CdPbGe2P4 [I-4] by hybrid DFT (HSE06) (remark: doubtful: the cell and its end members may not have kept one structure) → energy of mixing ΔE_mix (reference states: CdGeP2 and PbGeP2, both in space group I-42d) 73.64 meV/atom